First-principles data

formula	symmetry	case	theory	remark	result
isolated slab with 6 metal-atom layers built from bulk P42/nmc Hf₀.₅Zr₀.₅O₂ in the (001) orientation	-	orientation given in the axes of a 3.6 × 3.6 × 5.2 Å cell, Hf planes alternating with Zr planes, 2 H₂O per surface, in-plane cell area 26 Å²	r2SCAN+rVV10	not checked against measurements; it may have no barrier to the lower form; only metastable	E_rel w.r.t. monoclinic P21/c bulk and H₂O(g) at 0 K 65.2 meV per cation; excess energy over the most stable geometry identified for the same slab 35 meV per cation
wurtzite ZnO doped with 33.3% Mg on the cation sites	-	film orientation (0001), biaxial strain -1%, one Zn₃₂Mg₁₆O₄₈ SQS, switching path: uniform, via layered hexagonal	HSE06 on r2SCAN+rVV10 geometries	not checked against measurements	barrier height for polarization switching 294.8 meV per formula unit
gaseous Sn(vinyl)3	-	name: trivinyltin	binary-encounter-Bethe (BEB) theory on Hartree-Fock orbitals with an ωB97M-V threshold	not checked against measurements	peak electron-impact total ionization cross section (TICS) 18.8 Å²; electron energy at the peak of the ionisation cross section 67 eV
gas-phase dissociative electron attachment e⁻ + AlMe2(nPr) → AlMe2 + nPr⁻	-	-	PBE0-D3(BJ)//ωB97X-D3(BJ)	not checked against measurements	minimum energy thermochemically required for the reaction at 0 K 3.33 eV
adatom of S on free-standing monolayer MoS2 (2H) under 2% biaxial compression	-	-	r2SCAN+rVV10	such values missed their lab check	(0/-1) acceptor level above the valence band 2.25 eV; (0/-1) acceptor level below the conduction band -0.22 eV; charge-state transition energy E(0/-1) on the absolute vacuum scale -3.85 eV
one antimony atom incorporated on the scandium sublattice of Al₃Sc at 4.9 Å below the Al/Sc-terminated (111) face	-	-	rev-vdW-DF2	-	h_Sb above the clean-surface top atomic plane -4.50 Å; off-center displacement of Sb 0.42 Å; Sb–Al nearest-neighbour distance 2.78 Å; net charge on antimony (Bader partitioning) -1.02 e; largest shift in a host atom's position 0.23 Å
ZnGaInO₄	P2/m	vacancy–Ga complex (V_Zn–Ga_Zn), Ga and Zn ordered in rows, charge -1, atom: O with 3 Ga at 1.85 to 2.03 Å, 2.0 Å from the defect	HSE06 ΔSCF on r2SCAN geometries	such values missed their lab check	O 1s core-level shift relative to the same site in the perfect crystal -0.40 eV; O 1s core-level shift with respect to the site-averaged pristine bulk value -0.13 eV
an isolated pair of neutral Ca and Ti atoms	-	lowest electronic state found, spin-unrestricted	scalar-relativistic r2SCAN	-	expectation value of the S² operator with the atoms 1.1 Å apart 6.01; expectation value of the S² operator with the atoms 1.2 Å apart 6.01; expectation value of the S² operator with the atoms 1.3 Å apart 6.01; expectation value of the S² operator with the atoms 1.4 Å apart 6.01; expectation value of the S² operator with the atoms 1.5 Å apart 6.02; expectation value of the S² operator with the atoms 1.6 Å apart 6.04
amorphous In-Zn oxide (In:Zn = 1:1)	-	Zn atom (neighbours O at 1.94, 1.95, 1.97 and 2.03 Å; nearest metal Zn at 2.82 Å; 4.09 Å from the defect) at interstitial H (charge 0; as H on metal; nearest metals Zn at 1.7 Å, In at 2.1 Å, Zn at 2.4 Å, Zn at 2.9 Å and In at 3.0 Å)	DFT-r2SCAN	a learned potential made the glass; the structure isn't a minimum in HSE06; this form is never the stable one in HSE06	s-like net spin within the atom's PAW radius 0.001 electrons; spin-up minus spin-down p occupancy of the atom's PAW sphere 0.004 electrons; net spin of d character in the atom's projector augmented-wave sphere 0.008 electrons
NO adsorbed on Ir(211)	-	-	r2SCAN+rVV10//rev-vdW-DF2	the same calculation in rev-vdW-DF2 missed its lab check on binding energies	ΔG of adsorption at 200 °C and a pressure of 10 Pa, harmonic adsorbate model -1.83 eV; ΔG of adsorption at 300 °C and a pressure of 10 Pa, harmonic adsorbate model -1.59 eV; ΔG of adsorption at 400 °C and a pressure of 10 Pa, harmonic adsorbate model -1.36 eV
Y-substituted polar orthorhombic ZrO₂ with Y on 6.25% of cation sites and 1.56% of the O sites vacant to compensate it	-	(001) thin film, in-plane biaxial strain -3%, one Zr₃₀Y₂O₆₃ quasirandom supercell, homogeneous ferroelectric switching along the Pbcm path in which O²⁻ penetrates the cation planes	DFT-r2SCAN	not checked against measurements	barrier height for polarization switching 111.4 meV per formula unit; energy of the switched state referenced to the as-built state, dopants staying on the same sites 2.0 meV per formula unit; spontaneous polarization Ps (half the switched charge along c) 65.7 μC/cm2
a shorted capacitor of polar (Pca21) ZrO2 (001) between LaO-ended LaNiO3(001) electrodes	-	8 cation planes thick, cubic perovskite LaNiO3 strained to fit the film, abrupt single-domain model, polarization counted from cubic fluorite, planes counted from the interface that the polarization points away from	r2SCAN+rVV10	not checked against measurements; the electrode is strained by up to 5.7%; an electrode reconstructed	average cation Bader charge in cation layer 7 2.68 e; average cation Bader charge in cation layer 8 2.66 e
ordered ZnSe₀.₂₅S₀.₇₅	P4̄3m	Sb substitutional on Se (Sb_Se), chemically ordered alloy	r2SCAN with HSE06 band edges	a further charge may be stable; this method missed its lab check	lowest thermodynamically stable charge state -1 e
2H-AlN	-	O substitutional on N (O_N), charge 0, spin 1/2, about Cs symmetry, nucleus: O with 4 Al at 1.85 to 2.03 Å, part of the defect, 2.03 Å from the atom with the most spin	DFT-HSE06	this charge is never the stable one	site-projected net spin of p character (PAW sphere) 0.043 electrons
TaI₅* → TaI₄* + I* on the Al-terminated Al₃Ta(110) surface	-	-	r2SCAN+rVV10//rev-vdW-DF2	this method puts whole depositions too far uphill	energy change of the surface reaction, each species adsorbed on its own -1.22 eV
gas-phase dissociative ionization e⁻ + MoCl3(PMe3)2 → MoCl3(PMe3) + PMe3⁺ + 2 e⁻	-	-	r2SCAN-D4//ωB97X-D3(BJ)	not checked against measurements; a ground state's spin is unsure	minimum energy thermochemically required for the reaction at 0 K 8.99 eV
bare molybdenum(110)	-	reaction Mo(PhEt)2 → C16H19Mo* + H* (by C-H scission; Mo(PhEt)2 = bis(ethylbenzene)molybdenum) at a full inhibitor layer of aniline (bound by aniline → C6H6N* + ½ H2; 2.6 per nm²), less one molecule per cell,, 1.54 nm² surface unit cell, gas-phase pressure of 10 Pa	transition-state theory on optB88-vdW//r2SCAN+rVV10	not checked against measurements; a spectator ligand has slipped on or left its metal; with estimated vibrations	Arrhenius activation energy at 250 °C, relative to the adsorbed state 0.04 eV; log10 of the forward rate constant from the adsorbed state (s⁻¹) at 250 °C 12.7; log10 of the back-reaction rate constant in s⁻¹ at 250 °C 3.0
Si(100)-(2×1), with one H on each dimer atom	-	band of the umbrella of CH3 bonded to Si (3 modes per cell) at the reacting site after the step Si-H* + SiMe3(NMe2) → Si-SiMe3* + HNMe2, 1.2 nm² cell	r2SCAN+rVV10	the product may have lower forms	intensity-weighted band center in the harmonic approximation 1255 cm^-1; ν̃_harm with H replaced by ²H 994 cm^-1
pair of Pt(111) electrodes separated by amorphous Al₂O₃	-	Pt atom (bonded to 12 Pt at 2.71 to 2.83 Å; 4.5 Å into the electrode from the electrode's outer plane) in a stack	DFT-r2SCAN	one small model of the interface	ground-state net Bader charge on the platinum atom 0.02 e
MgO	Fm-3m	Sc on Mg's site	DD-RSH-CAM	-	nearest-neighbour distance dNN of Sc (neighbour: O), charge +1 2.09 Å; off-center displacement of Sc (charge state +1) 0.01 Å
gaseous RhCl(NH2)⁺	-	triplet, cation of: amidochlororhodium	r2SCAN-D4//ωB97X-D3(BJ)	the singlet is spin-contaminated, so the true gap is probably about twice this	electronic energy of the singlet state with respect to the triplet state 0.13 eV
H₂_ads on ruthenium (101̄1)	-	-	r2SCAN+rVV10//rev-vdW-DF2	the same calculation in rev-vdW-DF2 missed its lab check on binding energies; some starts fell apart, so it may be short-lived	ΔG of adsorption at 200 °C and a pressure of 10 Pa, harmonic adsorbate model 0.25 eV; ΔG of adsorption at 300 °C and a pressure of 10 Pa, harmonic adsorbate model 0.44 eV; ΔG of adsorption at 400 °C and a pressure of 10 Pa, harmonic adsorbate model 0.63 eV
Cu solute at the Ru(0001)∥bcc-Ta(110) CSL interface	-	substituting on the most compressed Ru site, one solute atom per 0.76 nm², matched at 6:5 surface cells, rotated by 19.5°, Ta strained by 0.2% and -1.8%	DFT-r2SCAN	not checked against measurements; an idealized interface, with no sites tried inside the Ta	energy of the segregated solute minus that of the solute on a substitutional site in bulk Ru -0.12 eV
H₂SO₃(aq)	-	singlet, protonated at O ×2; ligand, in any protonation state: sulfite	ωB97M-V/SMD//B3LYP-D4 with 12 explicit outer waters	-	mean total outer-water charge ⟨Q_IAO⟩ 0.18 e
gas-phase reaction SiF3(NMe2) → SiHF3 + MeN=CH2	-	-	transition-state theory on r2SCAN-D4//PBE0-D3(BJ)	not checked against measurements	log10 of the high-pressure-limit unimolecular rate constant k∞ in s⁻¹ at 200 °C -21.4; log10 of the high-pressure-limit unimolecular rate constant k∞ in s⁻¹ at 300 °C -15.3; log10 of the high-pressure-limit unimolecular rate constant k∞ in s⁻¹ at 400 °C -11.1
C	Fd-3m	Hg on C's site, net spin 2 μB at charge 0 and 1 μB at charge -1	DFT-HSE06	the spin is unsure	ΔQ in the one-dimensional configuration coordinate diagram (0/-1) 0.90 amu^½ Å; maximum atomic displacement between charge states 0 and -1 0.05 Å
aqueous conversion of [Cu(C3H3NS)(H2O)5]²⁺ (octahedral, doublet, ligand bound by 1 ring N) to [Cu(C3H3NS)(H2O)4]²⁺ (square pyramidal, doublet, ligand bound by 1 ring N)	-	balanced by liquid water; ligand, in any protonation state: thiazole	LC-ωPBE-D3(BJ)/SMD//B3LYP-D4 with no outer waters	not checked against measurements	standard Gibbs energy change at 25 °C -4.7 kJ/mol
amorphous HfO₂ with 6.7 OH/nm²	-	reaction O-H* + HfCp(NMe2)3 → O-Hf(C5H5)(NMe2)2* + HNMe2 (HfCp(NMe2)3 = (cyclopentadienyl)tris(dimethylamido)hafnium) at a full inhibitor layer of iodoethane (bound by EtI → C2H5* + I*; 1.7 per nm²), less one molecule per cell,, in-plane cell area 1.19 nm²	rev-vdW-DF2//r2SCAN+rVV10	not checked against measurements; one patch of a glass that a learned potential made	transition-state energy relative to the separated reactants -0.63 eV; activation energy Ea referenced to the adsorbed state 0.50 eV; shift of the transition-state energy by the inhibitor, inhibited less uninhibited surface, each at its best site 0.77 eV; reaction energy to the adsorbed products, relative to the separated reactants -0.96 eV; reaction energy from the separated reactants to the separated products -0.86 eV
CO on GaN(0001) where each top Ga atom carries either OH (three in four) or H₂O (one in four)	-	coverage 0.95 per nm², reacted: CHO2 (with OH from the surface, on Ga)	RPBE-D3//r2SCAN+rVV10	not checked against measurements; the slab has an unscreened polarization field; the surface is metastable, as it has a lower form; other products may be lower	reaction energy for chemisorption from the gas, with reaction at the surface (negative = exothermic) -0.76 eV
magnesium- and hafnium-codoped wurtzite AlN, with 8.33% and 8.33% of cation sites occupied, respectively	-	(0001) epitaxial film, -2% biaxial strain, alloy modeled by one Al₄₀Mg₄Hf₄N₄₈ SQS	r2SCAN+rVV10	-	effective CN of N 3.9; mean bond length at N sites 1.896 Å
Au	Fm3̄m	substitutional vanadium atom	DFT-PBEsol	this method missed its lab check	formation energy relative to the unstrained crystal at -1.5% hydrostatic volume strain -36 meV; formation energy relative to the unstrained crystal at +1.5% hydrostatic volume strain 32 meV; E_f(ε) − E_f(0) for biaxial strain ε = -2% in the (111) plane -64 meV; E_f(ε) − E_f(0) for biaxial strain ε = +2% in the (111) plane 5 meV; formation energy relative to the unstrained crystal at -1% strain under [100] uniaxial stress -4 meV; formation energy relative to the unstrained crystal at +1% strain under [100] uniaxial stress -2 meV
Ca-substituted Pbca ZrO₂ (antipolar orthorhombic), Ca/(all cations) = 3.12%, compensating O vacancy site fraction = 1.56%	-	polar-phase (001) in-plane lattice, ε∥ = -3%, this phase in its lowest-energy epitaxial orientation, single quasirandom Zr₃₁CaO₆₃ supercell	HSE06 on r2SCAN+rVV10 geometries	not checked against measurements	top of the occupied states relative to that of the polar orthorhombic Pca2_1 film, anion-aligned -0.20 eV; CBM relative to the polar Pca21 film's CBM, anion-aligned -0.03 eV